formula; case; theory; remark; result
the reaction Ti(cyclo[CCHCHCHCHCH])* → Ti* + cyclo[CCHCHCHCHCH]* on Si/Ti-terminated C54-TiSi2(131) (axes a < b < c); -; harmonic transition-state theory on optB88-vdW//rev-vdW-DF2; the same calculation in rev-vdW-DF2 missed its lab check on barriers; "base-10 logarithm of the forward reaction rate constant in s⁻¹ at 200 °C -3.4; base-10 logarithm of the forward reaction rate constant in s⁻¹ at 300 °C -0.5; base-10 logarithm of the forward reaction rate constant in s⁻¹ at 400 °C 1.6; log10 of the backward rate constant in site⁻¹ s⁻¹ at 300 °C and unit coverages 6.0"
a-InGaZnO₄ obtained at a quenching rate of 3 K ps⁻¹; "In atom (bonded to 6 O; 3.70 Å from the defect) at an O vacancy with one H 4.4 Å away (charge +1; as H on metal; the missing O was bonded to 2 Ga and 1 Zn; the metals nearest to the vacant site are Ga at 1.8 Å, Ga at 2.0 Å, Zn at 2.7 Å, Zn at 2.9 Å and Zn at 3.2 Å)"; LAK on r2SCAN geometries; "such values missed their lab check, which had only other elements; a learned potential made the glass"; ¹¹⁵In C_Q 187 MHz